According to DFT-r2SCAN, cadmium zinc telluride (Cd₃Zn₂Te₅) in #160 (remark: without LO-TO splitting) has a maximum zone-center phonon frequency (no LO-TO splitting) of 185 1/cm. At the DFT-HSE06 level, intermetallic Ir₃Zn in #123 shows a N(E) within ~0.2 eV of EF of 0.509 states/eV per atom and a mean Fermi velocity ⟨vF⟩ of 6.172 10⁵ m/s. At the WC level, lithium metatitanate in #65 (on the lattice of Li2ZrO3) shows a lowest zone-center optical phonon frequency (negative if imaginary) of -353.4 1/cm. At the DFT (LDA) level, Al2BPAs2 in P3m1 (-0.5% biaxial strain in the (0001) plane) shows an energy relative to the unstrained structure of 0.525 meV/atom and an average in-plane stress (tensile positive) of -0.887 GPa. According to DFT-r2SCAN, monoclinic TaBiBa₂O₆ (-1% uniaxial strain along [001]) has an energy relative to the unstrained structure of 0.835 meV/atom and a σ (uniaxial, tension positive) of -1.690 GPa. In the lab, WO3 (P21/c) shows a band gap of 2.8 eV (approximate). At the PBEsol+SOC level, cubic tungstia shows a computed band-gap energy of 0.40 eV. At the r2SCAN+D3(BJ) level, ScSeF in #12 shows a lowest zone-center optical phonon frequency (negative if imaginary) of 89.97 1/cm. In the lab, ZnS (4H, P63mc) at ambient pressure shows a band gap of 3.85 eV. At the DFT-HSE06 level, 4H-zinc monosulfide (at 5 GPa) shows a computed band-gap energy of 3.57 eV. At the DFT-PBEsol level, Al₃CuLa₂CaGe₂ in #38 shows a lowest zone-center optical phonon frequency (negative if imaginary) of 89.28 1/cm, an electron-phonon coupling constant λ of 0.612 and a mean free path le of conduction electrons at 300 K of 3.493 nm. According to MS-PBEl, scandium sulfide (Sc₂S) in #164 has a volume of 21.3 A^3/atom. At the SG4 level, SnAg₂STe₂ in #156 shows a computed band-gap energy of 0.00 eV. At the revM06 level, NaRhTe2 in P-3m1 shows a computed direct band gap of 2.570 eV. At the DFT-PBEsol level, scandium indium aluminum nitride (Sc₃In₂AlN₆) in #10 shows a computed band-gap energy of 0.89 eV. At the DFT-HSE06 level, Ca4Pt in Pm-3m shows a N(E) within ~0.4 eV of EF of 0.549 states/eV per atom and a highest Γ-point phonon frequency of the simulation cell of 245.6 1/cm. According to SOGGA11, strontium osmium oxide (SrOs₂O₆) in #162 has a Voigt–Reuss–Hill shear modulus of 31.88 GPa, an isotropic Young's modulus in the Voigt–Reuss–Hill (VRH) scheme of 84.64 GPa, an elastic stiffness constant C11 of 179.0 GPa, an elastic stiffness constant C12 of 94.52 GPa, an elastic stiffness constant C13 of 41.76 GPa and an elastic stiffness constant C33 of 90.61 GPa. At the DFT-r2SCAN level, CuIn4AlSe8 in P-42m shows an average electron effective mass of 0.14 m_0.